When a Si substitutional on Ga in trigonal Ni$_{3}$Ga$_{2}$Al [P$\bar{3}$m1] (1 in 12) is calculated with r2SCAN, the lattice constant a is 4.052 Å, the lattice constant c is 4.974 Å, the mean distance from the doped site to its 8 nearest neighbours is 2.384 Å and the change in volume per atom is -0.495 %.
When cubic HfFe$_{4}$Al [F$\bar{4}$3m] is calculated with WC, the density of states within about 0.4 eV of the Fermi level is 0.812 states/eV per atom, the spin polarisation near the Fermi level is -0.24 % and the largest spin moment on one atom is 1.560 μB.
We ran HSE06 on a monoclinic CaAs$_{2}$(010) slab [P2$_{1}$/m] (5.7 Å film) and found that its computed band gap is 0.25 eV.
When an orthorhombic ordered In$_{0.4}$Ga$_{0.6}$As$_{0.4}$Sb$_{0.6}$(100) slab [Imm2] (8.6 Å film) is calculated with HISS, the electron affinity is 3.93 eV.
We ran Stillinger-Weber (force field) on tetragonal ordered ZnSe$_{0.25}$S$_{0.5}$Te$_{0.25}$ [I$\bar{4}$] and found that its volume is 22.8 Å³ per atom.
When orthorhombic Fe$_{6}$In$_{2}$SnPb$_{3}$ [Imm2] is calculated with r2SCAN (remark: not the ground state), the density is 9.247 g/cm³, the mean distance to the nearest neighbour is 2.701 Å, the lattice constant a is 5.396 Å, the lattice constant b is 9.280 Å, the lattice constant c is 9.360 Å and the mean distance from Sn to its 6 nearest neighbours is 2.760 Å.
We ran BEEF-vdW on monoclinic NiPdIr4Si4 [C2/m] and found that its formation energy is -0.52 eV per atom.
We ran r2SCAN on Cr2InCl6 [P-31m] and found that its lattice constant a is 6.293 Å, its lattice constant c is 7.019 Å, its density is 2.977 g/cm³, its mean distance to the nearest neighbour is 2.504 Å and its shortest distance between two atoms is 2.423 Å.
We ran PET-MAD-S 1.6 (machine-learned potential) on a N substitutional on S (site 2 of 3) in orthorhombic Ta$_{3}$MoS$_{6}$Se$_{2}$ [Imm2] (1 in 12) (remark: doubtful: it includes the strain energy of another functional's geometry) and found that its substitution energy is 1.27 eV.
When the (100) surface of LiBa2AlS4 [P21/m] (13.7 Å film) is calculated with vdW-DF3-opt2 (remark: doubtful: it includes the strain energy of another functional's geometry), the surface energy is 0.74 J/m².
We ran HSE06 on the (100) surface of PdTe5 [P2/m] (5.1 Å film) and found that its electron affinity is 5.02 eV.
We ran MVS on the neutral As vacancy (site 1 of 3) in orthorhombic Ga$_{3}$PAs$_{2}$ [C222] (24-atom cell) and found that its computed widest gap near the Fermi level is 0.568 eV and its computed gap between filled and empty levels is 0.000 eV.
When a Se substitutional on As in monoclinic In$_{6}$P$_{5}$As [Pm] (1 in 4) is calculated with r2SCAN, the computed widest gap near the Fermi level is 0.805 eV and the computed gap between filled and empty levels is 0.000 eV.
We ran HSE06 on the (101) surface of ZrNbN [P4/nmm] (9.1 Å film) and found that its work function is 3.86 eV.
We ran r2SCAN on a neutral Cs-on-Rb antisite (site 2 of 2) in CsRb4F5 [C2/m] (30-atom cell, from the pure elements) and found that its formation energy is 0.07 eV.
We ran EAM (force field) on orthorhombic Fe$_{6}$Co$_{6}$NiPt [Amm2] and found that its shear modulus (Hill average) is 43.56 GPa, its Young's modulus (Hill average) is 119.5 GPa, its highest zone-centre vibration of the computed cell is 302.9 cm⁻¹, its Poisson's ratio (Hill average) is 0.371, its longitudinal speed of sound in a polycrystal is 4.664 km/s and its transverse speed of sound in a polycrystal is 2.110 km/s.
We ran LDA on P substituting for As (8-fold site) in Ca6As3O2 [Fmmm] (1 in 9) and found that its density of states within about 0.4 eV of the Fermi level is 0.516 states/eV per atom.
We ran HSE06+D3(BJ) on a 2D sheet of monoclinic Bi$_{5}$SbS$_{3}$Te$_{6}$ [Cm] (1 layer) (remark: doubtful: it includes the strain energy of another functional's geometry) and found that its formation energy is -0.15 eV per atom.
When a rhombohedral ordered Cd$_{0.8}$Hg$_{0.2}$S$_{0.8}$Se$_{0.2}$(11$\bar{2}$0) slab [R3m] (8.3 Å film) is calculated with PBEsol, the electron affinity is 4.47 eV.
We ran PBEsol on Hf3FeRh2 [P4/mmm] and found that its density of states within about 0.4 eV of the Fermi level is 0.753 states/eV per atom, its spin polarisation near the Fermi level is 14.37 % and its largest spin moment on one atom is 0.959 μB.
We ran vdW-DF-C09 on an orthorhombic Ca$_{3}$InN$_{3}$(001) slab [Cmcm] (5.0 Å film) and found that its ionization potential is 3.27 eV.
We ran r2SCAN on a W substitutional on Sc in tetragonal MgSc$_{2}$Al$_{9}$ [P4/mmm] (1 in 8) and found that its substitution energy is 2.17 eV.
We ran vdW-DF-C09 on a tetragonal SrInP(100) slab [P4/nmm] (10.7 Å film) (remark: doubtful: it includes the strain energy of another functional's geometry) and found that its surface energy is 0.95 J/m².
We ran HSE06 on a neutral Sc vacancy in Sc2Al3N5 [Imm2] (50-atom cell, from the pure elements) (remark: doubtful: it includes the strain energy of another functional's geometry) and found that its formation energy is 9.32 eV.